When Hg3RuO2F6 in P-3m1 is calculated with HSE, the theoretical least direct gap is 2.48 eV.
We ran r²SCAN on Mg17AgAl11 in Cm and found that its resistivity times mean free path along worst axis is 21.2 ×10⁻¹⁶ Ω m².